ZnHg₃Se₄ [Cm] by AM05+U (remark: doubtful: it includes the strain energy of another functional's geometry) => excess enthalpy over a mechanical mixture of P63mc ZnSe and P63mc HgSe 21.26 meV/atom